First-principles data

Tl3AsO4 (thallium(I) arsenate) [P6_3] by HSE06 hybrid DFT -> E_form -1.1 eV/atom
TiSn2S6 [R-3], 2D slab, layer count 1 by PBEsol+DMFT -> largest lasting magnetic moment of any d shell in the paramagnetic regime 0.000 Bohr magnetons, maximum equal-time d-shell moment 1.380 Bohr magnetons
Ba2YS3 [C2/m], (010)-oriented surface, film thickness 18.9 Å by DFT (PBEsol) -> computed bandgap energy 0.0 eV
InAl5P2Bi3As [P1] by DFT (PBEsol) -> average volume per atom 27 Å3/atom
Bi2O2Te (bismuth oxytelluride) [I4/mmm], Gd dopant on a Bi site, 1/10 substitution by r2SCAN meta-GGA -> substitutional energy -5.5 eV
AlAsSe3 [C2/m] by r2SCAN+D3(BJ) -> lattice parameter along the a axis 17.19 angstrom, length of lattice vector b 3.517 angstrom, cell parameter along the c axis 10.07 angstrom
CoFeNiO4 [Imma], Zn dopant on a Ni site, 1/4 substitution by HISS -> maximum atom-resolved spin moment 4.028 Bohr magnetons
Sc2AsS [R-3m], (11-20) surface, 9.3 Å film by r2SCAN meta-GGA -> N(E) within ~0.2 eV of EF 0.479 states/eV per atom
HfNi2As2 [P-3m1], Pt dopant on a Ni site, 1/12 substitution by HISS -> N(E) within ~0.4 eV of EF 0.332 states/eV per atom
RhPdAs, (100)-oriented film, ca. 8 Å thick, in the ordered crystal's own setting, outermost Rh sites occupied by Cu by r2SCAN meta-GGA -> work function 4.9 eV
KPbBi [P6_3mc], (10-10)-oriented surface, film thickness 4.0 Å by r2SCAN meta-GGA -> specific surface energy 0.4 J/m2
Mg3Al [Fmmm] by r2SCAN meta-GGA -> lattice parameter along the a axis 6.179 angstrom, length of lattice vector b 6.181 angstrom, cell parameter along the c axis 8.619 angstrom, density 2.016 g/cm^3, nearest-neighbor distance averaged over all atoms 3.069 angstrom, average distance from Mg to its 12 nearest neighbors 3.076 angstrom